formula  symmetry  system  method  volume [Å³ per atom]
KScSe2  P3m1, trigonal  -  PET-OMAD-S+D3(BJ) (machine-learned potential)  26.4
MgHgGe2P4  I-4  -1.2% uniaxial strain along [001]  HSE06  22.0